{"formula": "aqueous conversion of [Ce(SO4)(OH)(H2O)7]⁺ (capped square antiprismatic, singlet, ligand bound by 1 sulfuryl O) to [Ce(SO4)(OH)(H2O)6]⁺ (square antiprismatic, singlet, ligand bound by 1 sulfuryl O)", "case": "balanced by liquid water; ligand, in any protonation state: sulfate", "xc": "ωB97M-V/SMD//B3LYP-D4 with 12 explicit outer waters and a learned potential's vibrations", "remark": "not checked against measurements; unsure by about 10 kJ/mol", "standard Gibbs energy change at 25 °C [kJ/mol]": 4.0}